Simulation summary

| Formula | System | Method | Remark | Result |
|---|---|---|---|---|
| unpassivated Si(111)-2×2 surface with silicon adatoms | reaction Al(CH3)3(g) → Al(CH3)2* + CH3* (dissociative adsorption; Al(CH3)2 goes to the Si rest atom and CH3 to the Si adatom) at an adatom and the nearest rest atom (bare Si and bare Si), 1.54 nm² cell | r2SCAN+rVV10 | - | zero-point correction to the activation barrier (from the adsorbed state) -0.01 eV; zero-point correction to the transition-state energy (relative to the separated reactants) 0.00 eV; zero-point correction to the adsorption energy before reaction 0.01 eV; zero-point correction to the reaction energy (from the separated reactants to the product) 0.07 eV |
| Ge(111), with one H on each top Ge atom | etch step (*Ge)SiH2F → *GeH + SiHF(g) (SiHF leaving), 1.25 nm² cell | r2SCAN+rVV10 | the saddle covers only part of the step | zero-point correction to the activation barrier -0.08 eV |
| low-cristobalite SiO2(101) carrying 4.9 single silanol (≡Si–OH) sites per nm² | etch step (*O)SiF(CH3)2 + HF(g) + NH3(g) → *OH + NH3(g) + SiF2(CH3)2(g) (HF breaking the last Si-O back bond, with NH3 as the proton's relay), 1.63 nm² cell | r2SCAN+rVV10 | a proton is already shared or passed in the adsorbed state | zero-point correction to the activation barrier (from the adsorbed state) -0.07 eV; zero-point correction to the co-adsorption energy of both molecules before reaction 0.26 eV |